crystal & symmetry & system & theory & lowest zone-center optical phonon frequency (negative if imaginary) [cm-1] \\
\hline
GeSiC & Cm, monoclinic & - & r²SCAN & 126.1 \\
L12-ordered Cu3Ag & - & in the PdCu3 lattice & HSEsol & 144.2 \\